Relaxed structures from a DFT study of an In dangling bond (backed by two As and two O) near the interface of Al2O3 on In-terminated InAs(001)

They can include metastable forms and reference structures, such as a clean host or a free molecule. Learned potentials proposed many of the starting structures, and made any amorphous part.

A reaction's end (Al62As40H3In48O104, charge +1), relaxed in r2SCAN:
257
Lattice="12.2171 0 0 0 12.2171 0 -0.1269 -0.2775 28.9809" pbc="T T T"
O 8.171 8.026 -0.001
In 2.679 0.207 0.317
In 6.3 8.74 0.483
In 11.951 9.094 0.472
In 6.167 3.016 0.573
In 8.966 6.135 0.585
In 9.201 11.874 0.654
As 1.369 4.228 1.405
As 4.42 7.341 1.627
As 4.41 1.522 1.84
As 1.454 10.618 1.784
As 10.731 1.384 1.886
As 7.39 10.608 1.986
As 7.53 4.595 2.125
As 10.649 7.474 2.06
In 0.09 5.857 3.227
In 3.009 9.007 3.208
In 2.861 3.06 3.298
In 5.907 -0.02 3.431
In 9.164 2.979 3.378
In 9.056 9.079 3.411
In 0.015 12.113 3.445
In 5.889 6.078 3.476
As 1.498 7.5 4.809
As 1.484 1.486 4.929
As 7.561 1.463 4.88
As 4.392 4.497 4.939
As 10.714 4.491 4.885
As 7.507 7.584 4.933
As 4.441 10.551 4.872
As 10.616 10.608 4.916
In 6.025 2.998 6.403
In 9.104 6.032 6.357
In 12.149 9.017 6.369
In 2.981 12.13 6.418
In 9.074 12.144 6.43
In 12.154 2.97 6.464
In 2.961 6.074 6.482
In 6.029 9.125 6.45
As 4.513 1.455 7.946
As 7.565 4.54 7.927
As 1.429 10.598 7.912
As 10.59 1.469 7.964
As 1.428 4.532 7.997
As 10.587 7.545 7.953
As 4.553 7.568 7.991
As 7.541 10.648 7.995
In 12.123 -0.085 9.444
In 3.03 9.152 9.431
In 6.035 -0.019 9.524
In 2.993 3.005 9.466
In 9.081 3.031 9.472
In 6.076 6.038 9.535
In 12.067 6.006 9.52
In 9.063 9.087 9.496
As 1.495 7.576 10.868
As 1.428 1.483 10.972
As 7.56 1.545 11.034
As 4.464 10.71 11.044
As 10.584 10.658 10.995
As 4.556 4.452 11.053
As 10.569 4.474 11.123
As 7.569 7.572 11.113
In 2.908 5.987 12.407
In 0.067 9.176 12.362
In 9.119 0.05 12.528
In 6.006 9.175 12.547
In 2.954 0.071 12.575
In 12.094 2.864 12.602
In 6.05 2.954 12.685
In 9.141 6.096 12.691
As 10.948 7.598 13.891
As 4.122 7.8 13.892
As 1.515 4.411 14.025
As 7.518 10.788 13.987
As 1.212 10.92 13.998
As 7.506 4.56 14.226
As 4.532 1.415 14.289
As 10.643 1.353 14.276
H 4.998 6.972 14.799
In 9.185 9.13 15.101
H 8.065 7.758 15.218
In 0.092 6.001 15.481
In 2.799 9.601 15.472
In 8.919 2.794 15.605
In 3.286 3.312 15.6
In 6.048 12 15.808
In 11.855 11.891 16.044
O 7.337 1.518 16.245
O 10.964 9.958 16.231
O 4.644 9.988 16.33
In 6.266 5.564 16.353
O 4.187 5.036 16.596
O 10.791 5.346 16.603
O 1.585 6.67 16.933
O 6.396 7.59 16.918
O 1.532 -0.037 17.179
O 8.429 9.98 17.325
O 2.495 2.63 17.421
Al 5.047 8.631 17.381
O 1.763 9.484 17.442
O 7.959 5.164 17.497
Al 9.548 6.019 17.525
O 9.415 7.769 17.542
O 9.454 2.963 17.631
O 11.673 1.313 17.676
Al 3.11 5.982 17.674
Al 7.71 8.415 17.846
Al 10.511 9.223 17.769
O 6.141 0.036 18.049
Al 7.337 1.361 17.986
Al 1.176 1.512 17.965
Al 1.159 7.973 18.067
O 3.926 7.51 18.18
Al 1.992 10.979 18.37
O 8.805 0.617 18.591
O 6.034 9.503 18.568
Al 8.758 11.104 18.641
Al 8.458 3.904 18.75
O 11.761 8.325 18.714
Al 10.431 1.966 18.796
O 10.495 10.7 18.784
O 6.974 2.853 18.861
O 3.587 11.118 18.911
O 2.578 4.879 19.011
Al 5.267 11.083 19.008
Al 2.923 3.139 19.099
O 9.54 5.507 19.284
O 5.596 5.099 19.376
O 7.561 7.59 19.45
O 1.841 7.416 19.559
O 1.696 1.956 19.658
O 11.727 3.29 19.664
O 0.897 11.417 19.8
O 8.124 10.152 19.969
O 4.325 2.614 20.074
Al 5.873 3.534 20.081
Al 6.256 6.504 20.051
Al 11.323 11.427 20.131
O 9.365 3.112 20.15
O 12.099 5.961 20.181
Al 3.48 7.816 20.192
O 10.78 0.882 20.334
Al 10.829 4.683 20.306
Al 1.679 5.701 20.4
Al 11.615 7.678 20.437
Al 6.619 9.106 20.356
O 5.245 7.866 20.473
Al 8.943 6.57 20.734
O 9.882 8.057 20.846
O 5.643 10.673 20.769
Al 0.583 2.681 20.984
O 3.016 9.304 21.139
Al 1.682 -0.16 21.328
O 7.38 6.059 21.336
O 3.105 6.42 21.312
Al 9.997 2.079 21.443
O 3.43 -0.044 21.533
O 1.487 4.188 21.497
Al 9.006 9.675 21.455
O 10.665 10.469 21.483
O 5.996 1.009 21.645
Al 4.273 1.557 21.601
O 6.725 3.537 21.623
O 10.026 5.446 21.726
O 0.261 8.147 21.867
Al 4.136 10.481 21.911
O 7.419 8.778 22.02
O 1.035 1.27 22.054
O 11.355 2.772 22.32
Al 1.663 9.195 22.337
O 0.9 10.83 22.34
Al 6.648 11.672 22.292
O 8.355 11.149 22.363
O 8.782 1.654 22.579
Al 7.042 2.119 22.655
Al 7.03 5.125 22.781
Al 3.967 6.395 22.831
O 3.857 2.611 22.887
O 5.216 5.133 22.926
Al 11.496 10.749 23.038
O 4.808 7.865 23.194
O 5.409 10.827 23.163
Al 1.348 4.567 23.266
O -0.017 5.624 23.41
Al 6.512 8.122 23.445
O 10.902 0.194 23.46
Al 0.036 1.576 23.521
O 8.476 4.395 23.52
Al 10.284 5.217 23.522
O 3.061 10.335 23.527
Al 8.993 0.112 23.583
Al -0.029 7.477 23.722
O 7.133 0.489 23.837
O 1.768 8.188 23.753
Al 4.748 3.703 23.867
O 2.752 5.53 23.923
O 7.167 6.574 24.04
O 11.519 9.365 24.103
O 6.332 2.84 24.175
O 0.98 3.106 24.193
O 10.344 6.882 24.221
Al 4.283 11.27 24.405
O 4.499 0.649 25.022
Al 2.682 9.143 24.965
O 6.57 9.057 25.011
O 8.968 11.274 25.045
O 0.746 0.841 25.147
Al 8.359 3.624 25.109
O 10.125 4.122 25.2
Al 6.477 1.252 25.353
O 4.487 4.54 25.481
Al 3.323 5.921 25.613
O 0.301 7.515 25.613
Al 7.477 10.453 25.597
O 3.552 7.712 25.714
Al 1.312 2.443 25.801
Al 7.299 6.389 25.828
Al 11.997 9.29 25.84
O 4.204 10.13 25.753
O 8.183 1.991 25.857
O 1.456 10.119 25.923
Al 10.442 6.958 25.973
O 7.258 4.599 26.156
Al 5.17 8.408 26.194
O 6.434 11.73 26.259
O 11.425 10.939 26.371
Al 0.738 11.759 26.366
O 8.752 7.077 26.52
Al 4.08 1.382 26.58
O 2.787 2.435 26.62
O 5.849 6.87 26.638
O 5.623 2.241 26.685
Al 5.634 4.044 26.728
Al 9.742 11.056 26.687
Al 10.928 4.032 26.757
O 10.681 8.512 26.841
O 0.193 3.114 26.947
O 2.245 5.644 26.988
O 11.371 5.726 26.984
O 8.35 9.942 27.015
Al 0.729 6.61 27.102
Al 5.065 10.967 27.104
Al 8.738 1.778 27.567
O 3.996 -0.023 27.705
O 9.522 0.209 27.716
O 5.439 9.393 27.738
O 10.065 2.911 27.828
Al 9.087 8.545 27.764
O 0.983 0.376 27.937
H 9.146 5.024 28.119
O 4.995 4.263 28.358
O 0.913 7.648 28.438
In 11.926 2.051 28.749
O 7.561 1.622 28.815
In 3.147 5.191 28.943
O 10.054 9.834 28.865

A reaction's end (Al62As40H3In48O104, charge +1), relaxed in r2SCAN:
257
Lattice="12.2171 0 0 0 12.2171 0 -0.1269 -0.2775 28.9809" pbc="T T T"
In 3.283 5.463 0.011
In 2.674 0.201 0.317
In 6.303 8.743 0.502
In 11.942 9.064 0.53
In 6.163 3.025 0.614
In 8.948 6.134 0.583
In 9.227 11.838 0.642
As 1.364 4.217 1.429
As 4.426 7.34 1.652
As 1.448 10.615 1.798
As 10.72 1.375 1.879
As 4.399 1.51 1.852
As 7.392 10.61 1.994
As 10.618 7.447 2.095
As 7.53 4.601 2.152
In 2.991 8.995 3.232
In 2.843 3.031 3.327
In 0.063 5.832 3.259
In 9.146 2.955 3.393
In 9.027 9.063 3.444
In 5.887 12.175 3.446
In 5.88 6.065 3.513
In -0.003 12.106 3.457
As 1.477 7.48 4.821
As 7.539 1.44 4.892
As 10.691 4.46 4.91
As 4.422 10.534 4.894
As 10.6 10.594 4.928
As 1.462 1.464 4.959
As 4.375 4.474 4.958
As 7.482 7.574 4.979
In 5.996 2.96 6.428
In 9.085 6.005 6.39
In 12.124 8.995 6.386
In 9.049 12.119 6.446
In 12.13 2.947 6.499
In 2.936 6.051 6.499
In 5.978 9.097 6.499
In 2.959 12.104 6.452
As 7.53 4.509 7.94
As 1.404 10.563 7.936
As 4.486 1.426 7.986
As 10.562 1.438 7.988
As 1.411 4.51 8.019
As 4.485 7.547 8.039
As 10.579 7.517 7.978
As 7.515 10.623 8.01
In 2.972 2.994 9.509
In 9.039 2.997 9.488
In 6.025 5.992 9.549
In 9.023 9.046 9.507
In 2.947 9.109 9.513
In 12.101 12.1 9.463
In 6.004 -0.07 9.558
In 12.082 5.999 9.555
As 1.407 1.446 10.986
As 1.427 7.556 11.014
As 10.554 10.616 10.995
As 7.507 1.528 11.055
As 10.569 4.44 11.109
As 4.488 4.469 11.101
As 7.522 7.529 11.099
As 4.448 10.636 11.081
In 9.063 -0.012 12.495
In 12.14 9.125 12.486
In 2.934 0.011 12.57
In 12.082 2.845 12.605
In 9.079 5.995 12.641
In 2.954 6.067 12.572
In 5.847 8.969 12.611
In 6.002 2.966 12.703
As 7.424 10.715 13.924
As 1.457 4.402 14.042
As 10.699 7.593 14.05
As 1.263 10.818 14.024
H 7.684 7.522 14.093
As 10.597 1.314 14.233
As 4.495 1.375 14.26
As 7.462 4.55 14.251
As 4.411 7.446 14.256
H 7.334 7.731 14.719
In 9.299 9.523 15.23
In 2.924 9.391 15.354
In 8.858 2.756 15.544
In 0.063 5.991 15.526
In 3.239 3.236 15.585
In 6.007 11.964 15.789
In 11.964 11.98 15.961
O 7.319 1.464 16.219
In 6.092 5.8 16.257
O 4.713 10.124 16.253
O 11.085 10.052 16.309
O 4.178 4.822 16.615
O 10.76 5.493 16.711
O 6.761 7.86 16.658
O 1.607 6.622 16.929
Al 5.238 8.669 17.119
O 1.511 -0.022 17.195
O 8.345 10.193 17.188
O 2.45 2.584 17.422
O 1.861 9.465 17.398
O 7.868 5.312 17.49
Al 9.457 6.175 17.533
O 9.414 3.017 17.555
Al 3.185 5.933 17.635
O 4.289 7.304 17.596
O 9.478 7.971 17.587
O 11.64 1.352 17.668
Al 10.746 9.25 17.837
Al 7.771 8.635 17.915
Al 7.3 1.384 17.963
Al 1.133 1.511 17.998
O 6.125 0.059 18.07
Al 1.314 7.954 18.051
Al 2.003 10.966 18.332
O 6.02 9.504 18.514
O 8.803 0.683 18.58
Al 8.78 11.173 18.579
Al 10.358 1.998 18.748
Al 8.419 3.975 18.655
O 6.952 2.896 18.813
O 11.956 8.376 18.797
O 10.489 10.71 18.807
O 2.615 4.831 19.01
Al 5.24 11.078 18.963
O 3.561 11.153 18.951
Al 2.929 3.096 19.07
O 9.54 5.592 19.261
O 5.515 5.102 19.419
O 2.228 7.332 19.386
O 7.529 7.614 19.409
O 1.68 1.944 19.684
O 11.739 3.357 19.664
O 8.128 10.106 19.841
O 0.881 11.428 19.783
Al 6.241 6.507 19.988
O 4.32 2.595 20.066
O 9.344 3.153 20.064
Al 5.857 3.536 20.059
Al 11.316 11.478 20.141
Al 10.875 4.781 20.232
O -0.021 6.045 20.157
O 10.767 0.933 20.317
Al 6.577 9.11 20.316
Al 1.753 5.654 20.381
O 5.199 7.864 20.392
Al 11.626 7.719 20.491
Al 3.468 7.84 20.51
Al 8.934 6.594 20.72
O 5.624 10.673 20.742
O 9.882 8.086 20.819
Al 0.561 2.712 20.986
O 2.968 9.366 21.213
Al 1.653 -0.103 21.295
O 7.363 6.083 21.303
Al 9.971 2.16 21.394
Al 8.987 9.703 21.387
O 3.399 -0.004 21.545
O 1.497 4.188 21.508
O 3.011 6.425 21.468
O 10.646 10.495 21.481
O 5.97 1.025 21.632
Al 4.254 1.587 21.602
O 6.709 3.553 21.607
O 10.066 5.492 21.685
O 0.304 8.2 21.881
Al 4.111 10.558 21.897
O 7.398 8.801 21.97
O 0.999 1.304 22.058
O 11.321 2.811 22.322
O 0.868 10.907 22.349
O 8.323 11.186 22.263
Al 6.618 11.69 22.265
Al 1.648 9.298 22.45
O 8.762 1.678 22.524
Al 7.027 2.131 22.628
Al 7.025 5.133 22.749
O 3.855 2.628 22.904
Al 3.953 6.368 22.938
O 5.214 5.131 22.966
Al 11.468 10.778 23.046
O 4.804 7.866 23.121
O 5.377 10.851 23.147
Al 1.354 4.568 23.275
O -0.001 5.64 23.396
Al 6.507 8.127 23.408
Al 8.971 0.131 23.518
O 10.867 0.217 23.457
Al -0.002 1.601 23.518
O 8.488 4.419 23.484
Al 10.304 5.223 23.494
O 3.019 10.363 23.561
Al -0.004 7.478 23.743
O 7.127 0.494 23.805
O 1.779 8.202 23.795
Al 4.758 3.695 23.9
O 2.742 5.509 24.003
O 7.17 6.589 24.009
O 11.547 9.385 24.106
O 6.352 2.844 24.164
O 0.956 3.113 24.197
O 10.363 6.887 24.212
Al 4.269 11.276 24.416
O 4.507 0.654 25.019
Al 2.68 9.148 25.022
O 6.552 9.056 24.979
O 8.945 11.261 24.968
O 0.717 0.844 25.147
Al 8.363 3.622 25.071
O 10.131 4.116 25.173
Al 6.486 1.252 25.338
O 4.501 4.532 25.513
O 0.309 7.514 25.63
Al 7.47 10.439 25.569
Al 3.332 5.902 25.679
O 3.571 7.702 25.72
O 8.193 1.987 25.833
Al 1.304 2.438 25.797
Al 7.309 6.386 25.802
O 4.204 10.128 25.761
Al 11.992 9.292 25.858
Al 10.442 6.957 25.968
O 1.449 10.122 25.968
O 7.272 4.597 26.131
Al 5.186 8.401 26.2
O 6.439 11.72 26.238
O 11.404 10.949 26.358
Al 0.72 11.77 26.376
O 8.752 7.08 26.497
Al 4.09 1.384 26.581
O 2.787 2.424 26.602
O 5.86 6.858 26.617
Al 9.717 11.103 26.606
O 5.634 2.24 26.668
Al 5.661 4.038 26.748
Al 10.927 4.024 26.737
O 10.685 8.504 26.843
O 0.2 3.124 26.949
O 2.247 5.648 27.041
O 11.363 5.718 26.976
O 8.379 9.946 26.972
Al 0.717 6.602 27.127
Al 5.079 10.967 27.108
Al 8.728 1.788 27.557
O 4.008 -0.023 27.705
O 9.485 0.201 27.694
O 5.465 9.39 27.732
O 10.069 2.906 27.811
Al 9.095 8.554 27.761
O 0.975 0.383 27.942
H 9.123 5.014 28.121
O 5.005 4.258 28.372
O 0.893 7.634 28.467
O 7.543 1.663 28.795
In 11.934 2.076 28.762
O 10.04 9.779 28.911
O 8.029 7.741 28.951

A reaction's end (Al62As40H3In48O104, charge +1), relaxed in HSE06:
257
Lattice="12.2171 0 0 0 12.2171 0 -0.1269 -0.2775 28.9809" pbc="T T T"
In 2.68 0.206 0.305
In 6.315 8.769 0.476
In 11.965 9.064 0.521
In 6.153 3.064 0.599
In 8.968 6.156 0.612
In 9.274 11.819 0.67
As 1.388 4.247 1.426
As 4.444 7.363 1.638
As 4.409 1.527 1.839
As 1.462 10.626 1.797
As 10.744 1.392 1.881
As 7.415 10.615 1.996
As 10.641 7.479 2.109
As 7.532 4.619 2.151
In 0.093 5.859 3.25
In 3.02 9.017 3.22
In 2.872 3.06 3.308
In 5.915 -0.011 3.423
In 9.162 2.979 3.379
In 5.894 6.099 3.497
In 9.055 9.091 3.451
In 0.024 12.127 3.45
As 1.504 7.51 4.817
As 1.489 1.495 4.939
As 7.562 1.468 4.885
As 4.397 4.506 4.945
As 10.712 4.487 4.892
As 4.454 10.564 4.874
As 10.625 10.627 4.929
As 7.508 7.595 4.961
In 9.078 -0.06 6.438
In 6.029 3.008 6.407
In 9.109 6.033 6.367
In 12.156 9.029 6.375
In 2.988 12.137 6.419
In 12.157 2.975 6.472
In 2.963 6.079 6.486
In 6.029 9.14 6.465
As 4.516 1.464 7.947
As 7.569 4.546 7.934
As 1.435 10.609 7.915
As 10.593 1.478 7.974
As 1.43 4.538 8.001
As 4.549 7.579 7.995
As 10.592 7.554 7.953
As 7.545 10.661 8.003
In 12.128 -0.077 9.448
In 3.026 9.158 9.436
In 6.037 -0.005 9.525
In 2.995 3.009 9.468
In 9.084 3.039 9.48
In 6.077 6.05 9.531
In 12.069 6.014 9.519
In 9.068 9.095 9.496
As 1.489 7.584 10.871
As 1.43 1.491 10.978
As 7.56 1.555 11.038
As 4.556 4.465 11.045
As 4.464 10.721 11.04
As 10.587 10.665 10.995
As 10.573 4.485 11.125
As 7.568 7.583 11.109
In 2.913 5.998 12.399
In 0.059 9.177 12.367
In 9.12 0.056 12.524
In 5.999 9.182 12.539
In 2.95 0.069 12.574
In 12.098 2.874 12.605
In 6.054 2.98 12.677
In 9.136 6.104 12.686
As 10.936 7.602 13.893
As 4.121 7.807 13.876
As 1.515 4.429 14.02
As 7.518 10.792 13.98
As 1.219 10.911 13.999
As 7.516 4.562 14.234
As 4.522 1.446 14.269
As 10.647 1.355 14.271
H 5.002 6.982 14.779
In 9.194 9.15 15.1
H 8.058 7.803 15.268
In 0.083 6.001 15.484
In 2.797 9.586 15.475
In 8.939 2.803 15.612
In 3.269 3.321 15.606
In 6.076 -0.142 15.768
In 11.862 11.89 16.036
O 7.351 1.544 16.25
O 10.955 9.972 16.237
O 4.621 9.934 16.332
In 6.266 5.542 16.368
O 4.184 5.032 16.6
O 10.783 5.331 16.585
O 1.576 6.666 16.935
O 6.391 7.556 16.93
O 1.521 -0.045 17.179
O 8.465 9.945 17.346
O 2.498 2.621 17.423
Al 5.046 8.603 17.387
O 1.756 9.476 17.443
O 7.965 5.139 17.495
Al 9.552 5.994 17.527
O 9.424 7.739 17.546
O 9.461 2.951 17.635
O 11.681 1.322 17.668
Al 3.101 5.977 17.679
Al 7.72 8.384 17.837
Al 10.493 9.217 17.769
O 6.128 0.032 18.002
Al 7.339 1.351 17.988
Al 1.18 1.503 17.969
Al 1.154 7.968 18.074
O 3.918 7.495 18.191
Al 1.991 10.97 18.365
O 8.79 0.594 18.591
O 6.04 9.492 18.554
Al 8.765 11.089 18.65
O 11.755 8.319 18.712
Al 10.459 1.981 18.8
Al 8.461 3.887 18.754
O 10.498 10.691 18.791
O 6.979 2.839 18.869
O 3.585 11.117 18.898
O 2.572 4.871 19.011
Al 5.265 11.072 18.97
Al 2.922 3.134 19.1
O 9.537 5.492 19.287
O 5.612 5.09 19.378
O 7.562 7.581 19.449
O 1.836 7.406 19.562
O 1.694 1.958 19.658
O 11.728 3.289 19.667
O 0.898 11.419 19.794
O 8.118 10.147 19.971
O 4.324 2.614 20.072
Al 5.877 3.527 20.084
Al 6.259 6.499 20.054
Al 11.325 11.422 20.131
O 9.375 3.105 20.15
O 12.094 5.955 20.183
Al 3.479 7.804 20.191
O 10.785 0.878 20.322
Al 10.825 4.676 20.316
Al 6.616 9.104 20.345
Al 1.673 5.695 20.401
Al 11.61 7.671 20.436
O 5.244 7.86 20.465
Al 8.941 6.565 20.733
O 5.636 10.675 20.742
O 9.878 8.05 20.847
Al 0.58 2.678 20.987
O 3.013 9.296 21.131
Al 1.679 -0.162 21.322
O 7.381 6.056 21.337
O 3.104 6.411 21.309
Al 10 2.065 21.436
Al 8.998 9.667 21.45
O 3.425 -0.041 21.524
O 1.477 4.187 21.5
O 10.655 10.468 21.481
O 5.997 1.008 21.636
Al 4.277 1.555 21.598
O 6.725 3.532 21.625
O 10.024 5.443 21.73
O 0.254 8.145 21.865
Al 4.13 10.485 21.885
O 7.412 8.773 22.012
O 1.032 1.264 22.051
O 11.354 2.759 22.312
Al 1.659 9.191 22.328
O 0.894 10.825 22.325
Al 6.643 11.669 22.276
O 8.344 11.142 22.356
O 8.778 1.643 22.564
Al 7.041 2.114 22.653
Al 7.03 5.12 22.781
Al 3.965 6.383 22.83
O 3.871 2.605 22.886
O 5.217 5.127 22.927
Al 11.492 10.744 23.029
O 5.402 10.82 23.136
O 4.809 7.846 23.193
Al 1.34 4.566 23.269
O 10.894 0.186 23.448
O -0.022 5.624 23.418
Al 6.509 8.113 23.436
Al 0.028 1.569 23.513
O 8.475 4.395 23.523
Al 10.278 5.223 23.528
O 3.056 10.332 23.516
Al 8.983 0.107 23.565
Al -0.03 7.48 23.726
O 1.758 8.193 23.746
O 7.127 0.491 23.824
Al 4.755 3.698 23.866
O 2.749 5.526 23.924
O 7.171 6.572 24.035
O 11.516 9.37 24.103
O 6.341 2.841 24.173
O 0.97 3.098 24.186
O 10.35 6.886 24.224
Al 4.287 11.253 24.387
O 4.502 0.625 25.012
Al 2.665 9.146 24.959
O 6.566 9.057 24.999
O 8.953 11.28 25.032
O 0.713 0.842 25.149
Al 8.347 3.625 25.11
O 10.112 4.132 25.204
Al 6.479 1.249 25.347
O 4.479 4.535 25.476
Al 3.328 5.927 25.611
O 0.314 7.526 25.614
Al 7.474 10.443 25.595
O 3.542 7.719 25.703
O 4.198 10.123 25.741
Al 1.299 2.436 25.792
Al 7.292 6.387 25.824
Al 11.985 9.291 25.838
O 8.181 1.992 25.857
O 1.441 10.13 25.919
Al 10.436 6.949 25.973
O 7.248 4.599 26.158
Al 5.162 8.409 26.175
O 6.434 11.72 26.252
O 11.408 10.94 26.383
Al 0.72 11.764 26.37
O 8.749 7.064 26.52
Al 4.077 1.364 26.561
O 2.777 2.4 26.596
O 5.835 6.871 26.611
O 5.608 2.234 26.659
Al 5.624 4.031 26.721
Al 10.931 4.031 26.749
Al 9.722 11.084 26.661
O 10.68 8.5 26.831
O 0.204 3.127 26.948
O 2.261 5.668 27.002
O 11.381 5.724 26.968
O 8.371 9.937 27.001
Al 0.73 6.619 27.101
Al 5.06 10.963 27.085
Al 8.726 1.789 27.575
O 3.994 -0.034 27.699
O 9.467 0.194 27.734
O 5.441 9.392 27.724
O 10.086 2.891 27.812
Al 9.101 8.541 27.76
O 0.976 0.379 27.942
H 9.221 5.022 28.178
O 4.981 4.261 28.351
O 0.896 7.635 28.454
O 7.538 1.727 28.802
In 11.943 2.078 28.751
O 10.073 9.785 28.893
In 3.156 5.22 28.951
O 8.042 7.748 28.969
